At the optB88-vdW//rev-vdW-DF2 level, CH3C(CH)NCCHN* dissociation to CH2C(CH)NCCHN* + H* on the CoSi2(110) surface exposing both Co and Si (remark: the same calculation in rev-vdW-DF2 missed its lab check) shows an activation barrier relative to the adsorbed reactant of 1.01 eV. At the r2SCAN level, the Si–Ge complex (Si_i–Ge_Si) in diamond cubic Si (total magnetic moment 1 μB for q = +1 and 0 μB for q = 0, metastable configuration at q = +1) (remark: it has rearranged away from the named sites; one charge is never the lowest (negative U); such values missed their lab check) shows a reorganization energy in charge state +1, from the optimized geometry of charge state 0 of 0.25 eV and a reorganization energy in charge state 0, from the optimized geometry of charge state +1 of 0.31 eV. At the transition-state theory on RPBE//r2SCAN+rVV10 level, the reaction WF6 → WF5* + F* (dissociative adsorption) on clean Pd(111) (1.05 nm² supercell) (remark: r2SCAN+rVV10 missed its lab check on barriers; its electronic state is in doubt) shows a log10 r (r in s⁻¹ per free site), from the gas phase at 1 Torr and 100 °C of -32.1, a log10 r (r in s⁻¹ per free site), from the gas phase at 1 Torr and 200 °C of -25.0, a log10 r (r in s⁻¹ per free site), from the gas phase at 1 Torr and 300 °C of -20.4 and a log10 r (r in s⁻¹ per free site), from the gas phase at 1 Torr and 400 °C of -17.1. According to TASK on r2SCAN geometries, InAlP2:C (space group P-4m2) with C substituting 1.56% of P, [C_P] = 3.4×10²⁰ cm⁻³ (ordered alloy, neutral dopants in a periodic supercell, undoped r2SCAN lattice parameters, without SOC) (remark: the same calculation in HSE06 missed its lab check; the band edge that is followed isn't the host's outermost in this method) has a calculated Δ(E_C − E_V) on doping for the host-like band edges of -0.013 eV. At the r2SCAN molecular dynamics level, the recoil ejection of AlF2 from the surface of reconstructed F-terminated a-Al2O3 surface (collective outward surface-normal recoil of 22.45 eV on AlF2 with its co-shared ligands, 4 Al-O and 2 F-Al substrate bonds, Al 2.99 Å below the highest atom, 1.11 nm² cell, 0 K, one trajectory) (remark: a learned potential made the glass) shows a magnetic moment enclosed by the atom-centred spheres of the AlF2 at a simulation time of 57.02 fs of 0.00 μ_B, a magnetic moment enclosed by the atom-centred spheres of the AlF2 at a simulation time of 69.46 fs of 0.00 μ_B, a magnetic moment enclosed by the atom-centred spheres of the AlF2 at a simulation time of 80.54 fs of 0.11 μ_B, a magnetic moment enclosed by the atom-centred spheres of the AlF2 at a simulation time of 95.97 fs of 0.25 μ_B, a magnetic moment enclosed by the atom-centred spheres of the AlF2 at a simulation time of 110.27 fs of 0.29 μ_B and a magnetic moment enclosed by the atom-centred spheres of the AlF2 at a simulation time of 124.94 fs of 0.23 μ_B. According to HSE06 ΔSCF on r2SCAN geometries, Lu on Hf's site next to Ta on Hf's site in monoclinic HfO2 (space group P21/c) (charge 0, atom: O with 1 Ta at 1.91 Å, 1 Hf at 2.17 Å and 1 Lu at 2.20 Å, 1.9 Å from the defect) (remark: such values missed their lab check) has an O 1s XPS chemical shift vs. the equivalent site in the defect-free crystal of 0.13 eV and an O 1s binding energy minus its site-averaged value in the defect-free lattice of -0.13 eV. At the r2SCAN+rVV10 level, polar orthorhombic (Pca21) HfO2 with Ti on 12.5% of the cation sites ((001) film at +2% biaxial strain, one quasi-random Hf28Ti4O64 cell, uniform polarization reversal with the polar and spacer layers swapping roles) (remark: not checked against measurements) shows a reaction energy of polarization switching, E_final − E_initial, without dopant rearrangement of -3.3 meV per formula unit and a half of the polarisation reversal 2P_s along the c-axis of 39.3 μC cm⁻². At the r2SCAN level, an O atom (bonded to 4 In; 3.71 Å from the defect) at interstitial H (charge +1; as a hydroxyl; nearest metals In at 2.7 Å, In at 2.8 Å, Zn at 2.8 Å, In at 2.9 Å and In at 3.1 Å) in amorphous In-Zn oxide (In:Zn = 2:1) (remark: not checked against measurements; a learned potential made the glass; without the cell's charged background, about 0.2 eV higher per unit of positive charge; with the core hole its sign may differ) shows an O 1s binding energy shift without final-state effects, relative to the O average in the defect-free film of 0.76 eV and an O 1s binding energy shift in the initial-state approximation, relative to the same atom without the defect of 0.11 eV. According to harmonic transition-state theory on r2SCAN+rVV10//rev-vdW-DF2, the reaction ZrCpCl3* → ZrCpCl2* + Cl* on Si-terminated ZrSi2(021) (axes c < a < b) (remark: the same calculation in rev-vdW-DF2 missed its lab check on barriers; the barrier may be too low, as DFT didn't follow the whole path) has a log10(k_1/s⁻¹), forward step, T = 200 °C of 11.5, a log10(k_1/s⁻¹), forward step, T = 300 °C of 11.7, a log10(k_1/s⁻¹), forward step, T = 400 °C of 11.9, a log10 of the reverse rate constant in s⁻¹ at 300 °C, per site at unit coverages of 2.2 and a log10 of the fraction of gas-phase collisions with the surface that lead to reaction at 300 °C of 0.0. According to harmonic transition-state theory on RPBE//rev-vdW-DF2, the reaction SiH3Cl* → SiH3* + Cl* on Ru/Si-terminated CsCl-type RuSi(110) with 2.1 trimethylenemethane (tmm) per nm² preadsorbed (0.97 nm² cell, tmm: trimethylenemethane) (remark: it may split as it lands; the barrier may be too high, as the path starts above the reactants' lowest state; the path may rise further; only an estimate, as no saddle converged) has a log10(k_1/s⁻¹), forward step, T = 200 °C of 3.9, a log10(k_1/s⁻¹), forward step, T = 300 °C of 5.4 and a log10(k_1/s⁻¹), forward step, T = 400 °C of 6.5. According to PBEsol, the band of the bend of OH bonded to Si and Zr (mixed with the Si-O stretch of OH bonded to Si; one mode per cell) at the reacting site before the step Zr-O-H* + Hf(NMe2)4 → Zr-O-Hf(NMe2)3* + HNMe2 (earlier: ZrCl4 binds at O-H and loses Cl as HCl, then H2O replaces the grafted group's Cl with OH, releasing HCl (three times)) on α-cristobalite SiO2(101) with 4.9 single silanols per nm² (1.6 nm² cell) (remark: such values missed their lab check in r2SCAN+rVV10) has a harmonic vibrational frequency of 943 1/cm. At the one-shot HSE06 on r2SCAN+rVV10 orbitals and geometries level, a free-standing (001) film of 6 cation layers cut from monoclinic (P21/c) ZrO2 (with 3 H2O taken up on each face per 27 Å² cell) (remark: not checked against measurements; sensitive to the arrangement of H) shows an ionization energy shift with respect to the bare film (referenced to the bulk band edge, average of both faces) of -1.51 eV. According to LAK on r2SCAN geometries, an In atom (bonded to 6 O; 3.83 Å from the defect) at an O vacancy (charge 0; the missing O was bonded to 3 In; nearest metals In at 1.5 Å, In at 1.9 Å, In at 2.7 Å, In at 2.8 Å and Zn at 2.9 Å) in amorphous indium-zinc oxide (5:1 In:Zn) (remark: such values missed their lab check, which had only other elements; a learned potential made the glass; the sign means little, as η is near 1) has a ¹¹⁵In quadrupole coupling C_Q (eQV_zz/h) of 173 MHz. At the r2SCAN level, diffusion of the interstitial C along the (103)[010] symmetric tilt grain boundary in C11b WSi2 (remark: not checked against measurements) shows a ΔE_m ([010]) of 2.24 eV, a ΔE_m ([-301]) of 3.17 eV, a lowest-direction migration energy relative to bulk of 1.36 eV and a migration barrier in the easiest direction minus the bulk's, plus the segregation energy of -1.38 eV. According to DD-r2SCAN, a substitutional Tc impurity at the In site (Tc_In) in zincblende InP (net spin moment: 1 μB for charge +1, 0 μB for charge 0) has a configuration coordinate displacement ΔQ for the +1/0 transition of 1.34 amu^½ Å and a peak atomic displacement for the +1/0 charge-state pair of 0.04 Å. According to HSE06, the vacancy–C complex (v_B–C_B) in h-BN (at the measured lattice, charge 0, spin 1, about Cs symmetry, nucleus: N with 3 B at 1.44 to 1.46 Å, 2.39 Å from the atom with the most spin) (remark: not fully relaxed; the sign means little, as η is near 1) has a ¹⁴N nuclear quadrupole coupling constant of 0.34 MHz and a η_Q of 0.93. According to r2SCAN ΔSCF, Sb on Al's site in rhombohedral LaAlO3 (space group R-3c) (charge 0, atom: O with 1 Al at 1.88 Å, 1 Sb at 2.08 Å and 4 La at 2.50 to 3.02 Å, 2.1 Å from the defect) (remark: such values missed their lab check) has an O 1s XPS chemical shift relative to the defect-free host of 0.08 eV, an initial-state term of ΔE_B(O 1s) (defective minus perfect crystal) of 0.36 eV and a screening contribution to the O 1s binding-energy shift with respect to the pristine crystal of -0.28 eV. According to r2SCAN, Cd solute in orthorhombic MoN (space group #62) (rich limits from the elemental reference phases or the onset of spontaneous vacancy formation, neglecting secondary compound phases) (remark: not checked against measurements; the perfect host can distort, which makes this less sure; this route is in doubt) has an activation energy for interstitial diffusion at equilibrium under Mo-rich conditions, referenced to the most stable site of 10.33 eV and an activation energy for interstitial diffusion at equilibrium under N-rich conditions, referenced to the most stable site of 11.36 eV. According to r2SCAN on rescaled PBEsol geometries, one additional O atom incorporated in an amorphous VN matrix (begun with parallel moments, in one cell, at the highest saddle of the easiest endless path, with nearby atoms V 1.85, V 1.94, V 1.98, V 2.13, V 2.17 Å away, without zero-point energy) (remark: not checked against measurements; this functional tends to overestimate metals' moments; a most stable site has a host atom moved to another place, and a lower one may have been missed; for H in metallic glasses such barriers are mostly above the measured ones; a learned potential made the glass) has an E_a,diff of 3.43 eV. According to rev-vdW-DF2, the reaction Hf(N(CH3)2)3Cp(g) + 1/3 Si3H8(g) → HfSi(s) + 4 C2H4(g) + 3 HCN(g) + 10/3 H2(g) (remark: this method missed its lab check, putting depositions too far uphill) has an electronic energy change of the reaction, ΔE of 8.08 eV, a ΔG at 200 °C with each gas at 1 bar of 0.94 eV, a ΔG at 300 °C with each gas at 1 bar of -0.34 eV and a ΔG at 400 °C with each gas at 1 bar of -1.63 eV. At the G0W0@ωB97X-D3(BJ)//ωB97X-D3(BJ) level, gaseous RhClBr (name: bromochlororhodium) (remark: not checked against measurements) shows a binding energy of occupied level 7, counted from the highest, with levels of like energy grouped of 12.1 eV, a binding energy of occupied level 8, counted from the highest, with levels of like energy grouped of 12.2 eV, a binding energy of occupied level 9, counted from the highest, with levels of like energy grouped of 14.0 eV, a binding energy of occupied level 10, counted from the highest, with levels of like energy grouped of 14.0 eV, a binding energy of occupied level 11, counted from the highest, with levels of like energy grouped of 15.1 eV and a binding energy of occupied level 12, counted from the highest, with levels of like energy grouped of 24.0 eV. According to r2SCAN, layered hexagonal (held flat) GaN with In on 8.33% of the cation sites (clamped to the wurtzite phase's (0001) plane at 0% biaxial strain, one quasi-random Ga44In4N48 cell) (remark: not checked against measurements) has a unit-cell edge length a of 3.214 Å and a c lattice parameter of 5.202 Å. According to r2SCAN on r2SCAN+rVV10 geometries, an N atom (in N2, which has no bond to the surface; bonded to N; accepting an H bond from O; one of 2 alike) of reacted N2O (split into N2 (with no bond to the surface) and O (on Si)) on Si0.5Ge0.5(100) with Si–OH and Ge–H on every dimer, alternating sides along the dimer row (adsorption density 0.82 nm⁻²) (remark: one random arrangement of the alloy; other products may be lower; less sure, as electrons probably drifted into a level that the hole pulls down; a charge-transfer final state, so the main line may lie higher) has an atoms-in-molecules (AIM) charge on N with the core vacancy present and its charge counted of -0.69 e and an adsorbate Bader electron gain in the core-hole state (overstates charge transfer) of 0.71. According to HSE06 on r2SCAN+rVV10 geometries, polar orthorhombic (Pca21) ZrO2 with Mg on 6.25% of the cation sites and W on 6.25% of the cation sites (stress-free, one quasi-random Zr28Mg2W2O64 cell, lowest unconstrained path found for polarization reversal in 32 formula units) has a calculated band gap (at the transition state) of 4.42 eV. At the transition-state theory with Eckart tunneling on PBE0-D3(BJ)//ωB97X-D3(BJ) level, the gas-phase protolysis Ir(MeCp)(chd) + HBr → Ir(chd)Br + MeCpH (MeCpH: 1-methylcyclopentadiene, chd: 1,3-cyclohexadiene) (remark: the same calculation in ωB97M-V missed its lab check on rates) shows a log10 of the high-pressure-limit rate constant (cm³ molecule⁻¹ s⁻¹) at 100 °C of -25.6, a log10 of the high-pressure-limit rate constant (cm³ molecule⁻¹ s⁻¹) at 200 °C of -23.1, a log10 of the high-pressure-limit rate constant (cm³ molecule⁻¹ s⁻¹) at 300 °C of -21.5 and a log10 of the high-pressure-limit rate constant (cm³ molecule⁻¹ s⁻¹) at 400 °C of -20.3. At the ωB97M-V//ωB97X-D3(BJ) level, the gas-phase abstraction Co(Me-amd)2 + H → Co(CH3NC(CH2)NCH3)(Me-amd) + H2 (Me-amd: N,N'-dimethylacetamidinate) shows an Eckart tunnelling factor κ at 100 °C for the highest TS of 4.7, an Eckart tunnelling factor κ at 200 °C for the highest TS of 2.5, an Eckart tunnelling factor κ at 300 °C for the highest TS of 1.9 and an Eckart tunnelling factor κ at 400 °C for the highest TS of 1.6. According to r2SCAN + one-dimensional multiphonon theory with HSE06 coupling, a substitutional Se impurity at the N site (Se_N) in wurtzite AlN (net spin moment: 0 μB for charge +1, 1 μB for charge 0) (remark: from an extrapolated curve; such values missed their lab check badly, and real capture can be far faster) has an electron capture cross-section σ_n at 300 K via direct multiphonon emission, defect charge q = +1 before capture of 6.2e-15 cm². At the HSE06 on r2SCAN geometries level, W on Si's site at the threading edge (a-type) dislocation in SiC (space group P63mc) (4H polytype, Burgers vector 1/3⟨11-20⟩, line along [0001], glide plane (1-100), lowest core structure found, one defect per 10.1 Å of line) (remark: not checked against measurements) shows an equilibrium charge state q at the dislocation core for E_F = E_VBM + E_g/2 of 0.00 e, a most stable charge state in the bulk with the Fermi level at mid-gap of 1 e, an ε(+1/0) − E_VBM,bulk at the core of 1.26 eV, an ε(0/-1) − E_VBM,bulk at the core of 1.63 eV, a (+2/+1) transition level above the bulk valence band maximum for the defect in bulk material of 1.02 eV and a (+1/0) transition level above the bulk valence band maximum for the defect in bulk material of 1.68 eV. According to r2SCAN-D4//ωB97X-D3(BJ), an intermediate of the gas-phase protolysis Ru(C2H5)Cp(CO)2 + H2O2 → Ru(OOH)Cp(CO)2 + C2H6 (singlet, in which the incoming O or N is bound to a CO's carbon) (remark: not checked against measurements) has a H − H(separated reactants) at 298 K of 16.6 kJ mol⁻¹. According to r2SCAN, an O atom (bonded to 1 In and 3 Ga; 3.68 Å from the defect) at interstitial H (charge +1; as a hydroxyl; nearest metals Ga at 2.4 Å, Ga at 2.5 Å, Ga at 2.9 Å, Ga at 2.9 Å and In at 3.4 Å) in amorphous In-Ga-Zn oxide (In:Ga:Zn = 2:3:1) (remark: such values missed their lab check; a learned potential made the glass) has a C_Q (e²qQ/h) of ¹⁷O of 2.95 MHz and an asymmetry parameter η of the electric field gradient tensor of 0.49. According to r2SCAN, an O atom (bonded to 3 Ga; 3.35 Å from the defect) at interstitial H (charge +1; as a hydroxyl; nearest metals Ga at 2.4 Å, Zn at 2.5 Å, Ga at 3.0 Å, Ga at 3.1 Å and Ga at 3.2 Å) in amorphous gallium-zinc oxide (5:1 Ga:Zn) (remark: not checked against measurements; a learned potential made the glass; without the cell's charged background, about 0.2 eV higher per unit of positive charge; with the core hole its sign may differ) has an O 1s binding energy shift without final-state effects, relative to the O average in the defect-free film of 0.09 eV and an O 1s binding energy shift in the initial-state approximation, relative to the same atom without the defect of 0.41 eV. At the LDA on r2SCAN+rVV10 geometries level, an MFM capacitor at 0 V (ferroelectric: Pca21 Hf0.5Zr0.5O2 (111), both electrodes: Pt (111)) (6 cation planes thick, ordered alloy, fcc Pt strained to fit the film, abrupt single-domain model, polarization counted from cubic fluorite, with 1 O removed for each outermost cation at its top interface, polarized toward the top interface) (remark: not checked against measurements; an electrode reconstructed; the film became polar in the plane at an interface; an electrode reconstructed in the reference capacitor) shows a change in conduction band offset at the top electrode relative to the stoichiometric interface of -1.07 eV.